First-principles data

SiH$_{3}$CH$_{3}$ on Si-terminated NbSi$_{2}$(10$\bar{1}$2) with a preadsorbed CH$_{3}$O density of 7.8 × 10¹⁴ cm⁻², simulation cell of 1.53 nm² in the surface plane by optB88-vdW//rev-vdW-DF2 (remark: a rough estimate, and no saddle; the path's top lies elsewhere) → energy to press the molecule through the layer, relative to the gas 0.43 eV
SiH$_{3}$N(CH$_{3}$)$_{2}$ adsorbed on the mixed nickel/silicon-terminated (111) face of NiSi already covered with 3.5 N(CH$_{3}$)$_{2}$ species per square nanometer, simulation cell of 1.16 nm² in the surface plane by rev-vdW-DF2 (remark: a rough estimate, and no saddle; the path's top lies elsewhere) → energy to press the molecule through the layer, relative to the gas 0.52 eV